First-principles data

When a Mg_Zn center in Ga2O4Zn (#74) (1-in-4 replacement) is calculated with PET-MAD-S 1.6 (machine-learned potential), the substitution energy is -2.98 eV.